{"formula": "Nb5As4", "sg": "I4/m", "xc": "DFT-r2SCAN", "avg. Bader charge (Nb) [e]": 0.87, "avg. Bader charge (As) [e]": -1.09}
{"formula": "tetragonal intermetallic Sc4PdAl3", "sg": "P4/mmm", "xc": "DFT-r2SCAN", "formation energy [eV/atom]": -0.59}
{"formula": "VMo4Si3", "sg": "I4/mcm", "xc": "DFT-r2SCAN", "main component V_zz of the EFG tensor at V [×10²¹ V/m²]": -0.89, "(V_xx − V_yy)/V_zz at the V site": 0.00, "size of the V NMR quadrupolar coupling C_Q [MHz]": 1.12, "highest pure quadrupole resonance frequency of vanadium [MHz]": 0.241, "main component V_zz of the EFG tensor at Mo [×10²¹ V/m²]": -3.36, "(V_xx − V_yy)/V_zz at the Mo site": 0.82}
{"formula": "orthorhombic Pd2Pt5Sb (palladium platinum antimonide)", "sg": "Pbam", "xc": "DFT-r2SCAN", "ε_2 at 0.5 eV excluding the intraband (Drude) term": 127, "ε_2 at 0.75 eV excluding the intraband (Drude) term": 88, "ε_2 at 1 eV excluding the intraband (Drude) term": 56, "ε_2 at 1.25 eV excluding the intraband (Drude) term": 40, "ε_2 at 1.5 eV excluding the intraband (Drude) term": 34, "ε_2 at 2 eV excluding the intraband (Drude) term": 23}
{"formula": "tetragonal intermetallic VMo7", "sg": "P4/mmm", "xc": "DFT-r2SCAN", "bare intraband plasma frequency ħω_p [eV]": 7.25, "minimum principal-axis bare plasma energy ħω_p,min [eV]": 7.14, "energy of the lowest plasmon mode [eV]": 11.20, "−ε_1/ε_2 at 633 nm": 0.06, "solar absorptance of an opaque sample [%]": 34, "visible transmittance T_vis at a film thickness of 10 nm [%]": 15}
{"formula": "tetragonal intermetallic Ca5Cu2Sn", "sg": "I4/mcm", "xc": "DFT-r2SCAN", "Drude plasma energy ħΩ_p [eV]": 1.77, "Fermi velocity v_F (rms) [×10⁵ m/s]": 3.05, "ρ·λ [×10⁻¹⁶ Ω m²]": 51.2, "plasma frequency along the direction where it is lowest [eV]": 1.72, "largest principal value of ω_p [eV]": 1.88, "resistivity × MFP along the best axis [×10⁻¹⁶ Ω m²]": 48.4}
{"formula": "monoclinic MnIn2F8 (manganese indium fluoride)", "sg": "C2/m", "xc": "r2SCAN+U", "G-modulus [GPa]": 31.9, "Young's modulus (Y) [GPa]": 84.8, "ν": 0.33, "density ρ [g cm⁻³]": 4.90, "bulk modulus of elasticity [GPa]": 72.6, "universal anisotropy index A^U": 2.8}
{"formula": "RbCr3O5", "sg": "C2/m", "xc": "r2SCAN+U", "conduction-band effective mass [m_e]": 5.70}
{"formula": "tetragonal Fe6GaSi (iron gallium silicide)", "sg": "P4/mmm", "xc": "DFT-r2SCAN", "width of the hyperbolic region [eV]": 0.00, "mean imaginary dielectric constant ε₂ due to interband transitions at wavelengths of 800 to 2500 nm": 39}
{"formula": "orthorhombic CsYbGaTe3 (cesium ytterbium gallium telluride)", "sg": "Cmcm", "xc": "r2SCAN+rVV10", "minimum gallium–tellurium bond distance d_min [Å]": 2.62, "minimum ytterbium–tellurium bond distance d_min [Å]": 3.09, "minimum cesium–tellurium bond distance d_min [Å]": 3.85}
{"formula": "KPu2F6", "sg": "I4/mmm", "xc": "DFT-r2SCAN", "total DOS at the Fermi energy calculated with SOC [per eV per atom]": 0.88}
{"formula": "orthorhombic intermetallic Cu4Au3Zn", "sg": "Immm", "xc": "DFT-r2SCAN", "remark": "metallic, and in good metals electrons carry most of the heat", "bulk-to-shear modulus ratio": 3.67, "longitudinal sound velocity v_L [km/s]": 3.93, "speed of sound (transverse waves) [km/s]": 1.76, "average sound velocity [km/s]": 1.98, "T_D [K]": 245, "minimum lattice thermal conductivity κ_min [W/m·K]": 0.71}
{"formula": "YHfGe", "sg": "I4/mmm", "xc": "DFT-r2SCAN", "ε_2 at 0.5 eV excluding the intraband (Drude) term": 34, "ε_2 at 0.75 eV excluding the intraband (Drude) term": 23, "ε_2 at 1 eV excluding the intraband (Drude) term": 16, "ε_2 at 1.25 eV excluding the intraband (Drude) term": 15, "ε_2 at 1.5 eV excluding the intraband (Drude) term": 16, "ε_2 at 2 eV excluding the intraband (Drude) term": 15}
{"formula": "monoclinic NaNpO3 (sodium neptunium oxide)", "sg": "Cc", "xc": "r2SCAN shifted to the HSE06 gap", "n_∞": 2.08, "electronic contribution to the dielectric constant": 4.32, "RI at 589 nm": 2.17, "Δn(λ → ∞)": 0.099, "589 nm birefringence": 0.113, "Abbe value": 12}
{"formula": "triclinic C9H11CdCl2NO6", "sg": "P-1", "xc": "r2SCAN+rVV10", "calculated lowest direct bandgap [eV]": 3.34}
{"formula": "Sr5BiNi2O10", "sg": "I4/mmm", "xc": "DFT-HSE06", "maximum absolute site-projected moment within Ni spheres [μ_B]": 1.01, "maximum absolute site-projected moment within O spheres [μ_B]": 0.17}